## Sc2Mo4Zn3C3 [C2/c]
r²SCAN results
states at the Fermi level: 0.48 per eV per atom